Computed values

| Compound | System | Theory | Remark | Energy relative to the wurtzite phase [meV per formula unit] |
|---|---|---|---|---|
| rock salt ZnO with Cd on 33.3% of the cation sites | stress-free, one quasi-random Zn32Cd16O48 cell | LDA | the same calculation in r2SCAN+rVV10 missed its lab check | 148.8 |
| zinc blende AlN with Sc on 33.3% of the cation sites | stress-free, one quasi-random Al32Sc16N48 cell | r²SCAN+rVV10 | not checked against measurements | 49.6 |